First-principles data

According to r²SCAN, the (20-25) surface of MgRe2N4 [P63/mmc] has a surface energy γ of 2.11 J m⁻².
According to r²SCAN, the (001) surface of Nb6O13 [C2/m] has a surface energy γ of 0.75 J m⁻².
At the r²SCAN level, the (111) surface of ScNi3Cu2 [P213] shows a surface energy γ of 1.98 J m⁻².
At the r2SCAN+rVV10 level, the (021) surface of CaYGaGeO6 [Pm] shows a surface energy γ of 1.64 J m⁻².
At the r²SCAN level, the (100) surface of Ta3NbSi2 [Cmmm] shows a surface energy γ of 2.78 J m⁻².
At the r²SCAN level, the (20-1) surface of Li10BaLa4Al4SiO20 [Cm] (remark: may be polar) shows a surface energy γ of 1.38 J m⁻².
At the r²SCAN level, the (0001) surface of Tm3Bi13O24 [R3] shows a surface energy γ of 0.57 J m⁻².
According to r2SCAN+rVV10, the (20-1) surface of Cd6Si2As5I5 [C2] has a surface energy γ of 0.38 J m⁻².
At the r²SCAN level, the (010) surface of LiPr2TaO6 [P21/c] shows a surface energy γ of 1.15 J m⁻².
According to r2SCAN+U+rVV10, the (10-2) surface of Cu(HSO4)2 [P21/c] has a surface energy γ of 0.34 J m⁻².
According to r²SCAN, the (101) surface of La2HgO2Te2 [P42/nmc] has a surface energy γ of 0.60 J m⁻².
At the r2SCAN+D4 level, the (001) surface of Sc3Ta2S10 [P-1] shows a surface energy γ of 0.12 J m⁻².
According to r2SCAN+rVV10, the (112) surface of Sr4Bi2Te [I-42d] (remark: may be polar) has a surface energy γ of 0.68 J m⁻².
At the r²SCAN level, the (001) surface of Sr2HfSi8O20 [I422] shows a surface energy γ of 1.50 J m⁻².
At the r²SCAN level, the (201) surface of Al2TiO5 [Cc] (remark: may be polar) shows a surface energy γ of 1.79 J m⁻².
At the r²SCAN level, the (21-30) surface of LaCo2Al9 [P6/mmm] (spin-paired calculation) shows a surface energy γ of 1.49 J m⁻².
At the r2SCAN+rVV10 level, the (102) surface of BiOS [I4/mmm] shows a surface energy γ of 0.66 J m⁻².
According to r²SCAN, the (331) surface of Sc2AgGa [Fm-3m] has a surface energy γ of 1.41 J m⁻².
According to r²SCAN, the (001) surface of MgIr2PtGe2 [Pnma] has a surface energy γ of 1.14 J m⁻².
According to r²SCAN, the (107) surface of Ba2Rh2Cu4P5 [I4/mmm] has a surface energy γ of 0.76 J m⁻².
According to r2SCAN+rVV10, the (001) surface of K2Sr14Ge3Te9 [P2] (remark: may be polar) has a surface energy γ of 0.63 J m⁻².
At the r²SCAN level, the (001) surface of MgCdZn2S4 [I-42m] shows a surface energy γ of 0.70 J m⁻².
At the r²SCAN level, the (111) surface of Ga4GeAs3 [P-43m] shows a surface energy γ of 0.67 J m⁻².
At the r2SCAN+rVV10 level, the (211) surface of perovskite potassium magnesium fluoride shows a surface energy γ of 1.02 J m⁻².
According to r²SCAN, the (102) surface of cobalt diantimonide [P21212] (spin-paired calculation) has a surface energy γ of 0.93 J m⁻².
At the r²SCAN level, the (111) surface of Sr5Rh6Ga6 [Im-3m] shows a surface energy γ of 0.87 J m⁻².
According to GGA-PBEsol, the (20-21) surface of Ho2ScHfRe6Os2 [P3m1] has a surface energy γ of 2.76 J m⁻².
At the r²SCAN level, the (210) surface of BeO [Fm-3m] (remark: perhaps lowered by a distortion) shows a surface energy γ of 0.47 J m⁻².
According to r²SCAN, the (0001) surface of MnCo2Ni2Al5 [R-3m] has a surface energy γ of 1.85 J m⁻².
According to r2SCAN+rVV10, the (10-10) surface of (SF6)(F2) [R-3] (remark: perhaps lowered by a distortion) has a surface energy γ of 0.07 J m⁻².
According to r²SCAN, the (211) surface of Rh2O3(II)-type indium oxide has a surface energy γ of 1.41 J m⁻².
According to r²SCAN, the (010) surface of GeSiB5 [Cm] has a surface energy γ of 2.37 J m⁻².